Computed values

Calculations on In₄Sb₃N (space group P4̄3m, cubic) with DFT-r2SCAN yield a lowest formation energy of an A_B + B_A antisite defect pair of 0.98 eV.
Calculations on ZrTaSi (space group I4/mmm) with DFT-PBEsol yield a ρ_calc of 9.38 g/cc, a signed distance to the hull of all other phases (positive above) of 18 meV/atom and a DOS at the Fermi level of 0.48 per eV per atom.
Calculations on Sc₄O₄S₃ (space group Amm2, orthorhombic) with DFT-HSE06 yield a calculated direct gap E_g^dir of 2.60 eV.
Calculations on VMnP2 (space group Pmc21) with DFT-r2SCAN yield a calculated energy band gap of 0.00 eV.
With HSE06, as a correction to r²SCAN+rVV10, we obtain for the (010) surface of Ba₄P₂O (space group Cmce, orthorhombic) (remark: about 0.7 eV less on a face of like energy; the crystal distorts in a learned potential) an ionization energy of the lowest-energy surface (HSE06) of 3.36 eV and an E_vac − E_C (HSE06) of 1.77 eV.
With an optimally tuned hybrid (PBE-based), we obtain for GaCd₂CuTe₄ (space group I4̄2m, tetragonal) a tuned fraction of short-range exact exchange of 32.4 % and a position variance ⟨r²⟩ − ⟨r⟩² of the tuning Wannier function of 3.59 Å².
Calculations on Sc5As2S (space group Pnma) with r²SCAN+rVV10 yield a shear modulus G of 55 GPa and an E-modulus of 138 GPa.
With DFT-r2SCAN, we obtain for Gd3N2Se (space group P-3m1) (remark: the magnetic order is undecided) a total magnetic moment per atom of 0.00 μ_B/atom.
Calculations on Mo₄Gd₄O₁₁ (space group Pbam, orthorhombic) with DFT-r2SCAN (remark: the magnetic order is undecided) yield a total magnetic moment per atom of 0.00 μ_B/atom.
With DFT-r2SCAN, we obtain for Ni2Os (space group Immm) a total magnetic moment per atom of 0.33 μ_B/atom.
Calculations on interstitial H in Gd4NiTe2 (space group Pnma) with DFT-r2SCAN yield an interstitial hydrogen binding energy of 1.02 eV, a relaxation volume Ω_rel of an interstitial hydrogen atom of -0.9 Å³ and a net spin moment change of the simulation cell after inserting one hydrogen atom of -0.80 μB.
With the study of a defect (r²SCAN+rVV10, against HSE06's band edges), we obtain for interstitial Rh in W(N3)6 (space group P-3) a mid-gap defect formation energy in the most favourable chemical-potential limit of 0.26 eV and a midgap interstitial formation energy E_form relative to the elemental phase of 0.26 eV.
Calculations on Cu₂CaO₃ (space group Pmmn, orthorhombic) with r²SCAN+rVV10 yield a shear modulus G of 29 GPa and an E-modulus of 78 GPa.
With an optimally tuned hybrid (PBE-based), we obtain for K2ZnGeTe4 (space group I-42m) a tuned fraction of short-range exact exchange of 33.6 % and a position variance ⟨r²⟩ − ⟨r⟩² of the tuning Wannier function of 2.90 Å².
Calculations on a nitrogen interstitial in Nb₇BaO₉ (space group P4/mmm, tetragonal) with DFT-PBEsol yield an interstitial nitrogen binding energy of 1.17 eV, a relaxation volume Ω_rel of an interstitial nitrogen atom of 4.4 Å³ and a net spin moment change of the simulation cell after inserting one nitrogen atom of 0.00 μB.
With r²SCAN+rVV10, we obtain for magnesium dodecaboride (MgB₁₂) (space group Fm3̄m, cubic) a bulk elastic modulus of 210 GPa.